Calculated properties

Pb4S2SeTe [R-3m] by DFT (PBEsol) (remark: without LO-TO splitting) -> highest-frequency Γ mode without LO–TO splitting 216 1/cm
Sc8InS4 [I4/m] by PET-OMat-S (machine-learned potential) (remark: without LO-TO splitting) -> highest-frequency Γ mode without LO–TO splitting 389 1/cm
Y2PdGe [Amm2] by MACE-MPA-0 (machine-learned potential) (remark: without LO-TO splitting) -> highest-frequency Γ mode without LO–TO splitting 173 1/cm
Hg2ZnS3 [Cmc21] by Stillinger-Weber (force field) (remark: without LO-TO splitting) -> highest-frequency Γ mode without LO–TO splitting 437 1/cm
Co2Al [Cmmm] by PET-OMat-S (machine-learned potential) (remark: without LO-TO splitting) -> highest-frequency Γ mode without LO–TO splitting 373 1/cm
Pt5Zn4Ga [P4/mmm] by PET-MAD-S 1.6 (machine-learned potential) (remark: without LO-TO splitting) -> highest-frequency Γ mode without LO–TO splitting 220 1/cm
W5RuPt4 [P4/mmm] by PET-OMAD-S (machine-learned potential) (remark: without LO-TO splitting) -> highest-frequency Γ mode without LO–TO splitting 214 1/cm
RhAgTe4 [P2/m] by SevenNet-0 (machine-learned potential) (remark: without LO-TO splitting) -> highest-frequency Γ mode without LO–TO splitting 164 1/cm
lacunar spinel V4GeSe8 by DFT (PBEsol) (remark: without LO-TO splitting) -> highest-frequency Γ mode without LO–TO splitting 353 1/cm
FeCo3Pd2 [P3m1] by r2SCAN meta-GGA (remark: without LO-TO splitting) -> highest-frequency Γ mode without LO–TO splitting 296 1/cm
Zr3Au2In [P4/mmm] by DFT (PBEsol) (remark: without LO-TO splitting) -> highest-frequency Γ mode without LO–TO splitting 188 1/cm
In2Ga3PSb4 [R3m] by PET-OMat-S (machine-learned potential) (remark: without LO-TO splitting) -> highest-frequency Γ mode without LO–TO splitting 320 1/cm
Zr4SnC2Se [P-6m2] by DFT (PBEsol) (remark: without LO-TO splitting) -> highest-frequency Γ mode without LO–TO splitting 565 1/cm
Hf5CuZn4 [P4/mmm] by MACE-MPA-0 (machine-learned potential) (remark: without LO-TO splitting) -> highest-frequency Γ mode without LO–TO splitting 157 1/cm
Rh2AgZn3 [Cmmm] by DFT (PBEsol) (remark: without LO-TO splitting) -> highest-frequency Γ mode without LO–TO splitting 232 1/cm
Co4CuAl5 [P4/mmm] by MACE-MPA-0 (machine-learned potential) (remark: without LO-TO splitting) -> highest-frequency Γ mode without LO–TO splitting 364 1/cm
TiCoNiGa [F-43m] by MACE-MPA-0 (machine-learned potential) (remark: without LO-TO splitting) -> highest-frequency Γ mode without LO–TO splitting 226 1/cm
SrZrPI [R3m] by PET-OMat-S (machine-learned potential) (remark: without LO-TO splitting) -> highest-frequency Γ mode without LO–TO splitting 311 1/cm
Sr3Cu2Ge3 [Cmcm] by PET-OMat-S (machine-learned potential) (remark: without LO-TO splitting) -> highest-frequency Γ mode without LO–TO splitting 227 1/cm
ZnGa4As4S [R3m] by MACE-MPA-0 (machine-learned potential) (remark: without LO-TO splitting) -> highest-frequency Γ mode without LO–TO splitting 318 1/cm
CuAs2Se [P3m1] by DFT-LDA (remark: without LO-TO splitting) -> highest-frequency Γ mode without LO–TO splitting 288 1/cm
Ta7Cr6 [R-3m] by DFT (PBEsol) (remark: without LO-TO splitting) -> highest-frequency Γ mode without LO–TO splitting 331 1/cm
WAlN2 [P3m1] by PET-OMAD-S (machine-learned potential) (remark: without LO-TO splitting) -> highest-frequency Γ mode without LO–TO splitting 930 1/cm
Ti2Ta [P6/mmm] by DFT (PBEsol) (remark: without LO-TO splitting) -> highest-frequency Γ mode without LO–TO splitting 225 1/cm
YZrN2 [R-3m] by DFT (PBEsol) (remark: without LO-TO splitting) -> highest-frequency Γ mode without LO–TO splitting 546 1/cm
InSbS3 [C2/m] by rVV10 (remark: without LO-TO splitting) -> highest-frequency Γ mode without LO–TO splitting 296 1/cm
InGaAlP3 [Cmc21] by DFT (PBEsol) (remark: without LO-TO splitting) -> highest-frequency Γ mode without LO–TO splitting 430 1/cm
Au3GeSb [P-1] by r2SCAN meta-GGA (remark: doubtful; without LO-TO splitting) -> highest-frequency Γ mode without LO–TO splitting 189 1/cm
CsClF6 [R-3] by DFT (PBEsol) (remark: without LO-TO splitting) -> highest-frequency Γ mode without LO–TO splitting 589 1/cm
Sc3RhCo2 [P4/mmm] by DFT (PBEsol) (remark: without LO-TO splitting) -> highest-frequency Γ mode without LO–TO splitting 307 1/cm
Ag4Al [I4/m] by DFT (PBEsol) (remark: without LO-TO splitting) -> highest-frequency Γ mode without LO–TO splitting 197 1/cm
TiPt2Al4 [R-3m] by PET-OMat-S (machine-learned potential) (remark: without LO-TO splitting) -> highest-frequency Γ mode without LO–TO splitting 366 1/cm